Simulation summary

MgGeN₂ [No. 122] / HSE / effective mass of electrons 0.25 m_e
chalcopyrite CdSiAs2 [I-42d], S substituting for As, 1 in 16 / r²SCAN+D3(BJ) / ΔE_sub 0.36 eV
La2Cu3ZnAl4 [P-4m2], neutral Al vacancy (site 2 of 3), 30-atom cell, from the pure elements / r²SCAN / E_f 2.30 eV
Ni₄SrO₈ [No. 166], platinum substitutional on nickel (site 1 of 2), site fraction 1/8 / N12-SX / calculated largest Eg near the Fermi energy 0.817 eV / calculated energy gap between occupied and unoccupied states 0.000 eV / net magnetic moment of the simulation cell (spin only) 4 Bohr magnetons / maximum local spin moment 1.655 Bohr magnetons
In2HfCl2Br4 [C2/m], (001) surface, 11.9 Å film / vdW-DF-cx (remark: doubtful: it includes the strain energy of another functional's geometry) / surface energy γ 0.13 J/m^2
Ga₂Ni₂Ca, (100) film, thickness ~8 Å, Eu replacing the outermost Ca atoms / HSE / magnetic moment per atom 0.75 μ_B/atom
Rh₂Ir, (001) film, ca. 11 Å thick / OFR2 / DOS within ~0.2 eV of EF 1.278 states/eV per atom
CuTiHf [No. 129], (110)-oriented surface, film thickness 4.3 Å / MACE-MPA-0 (machine-learned potential) / surface energy γ 1.61 J/m^2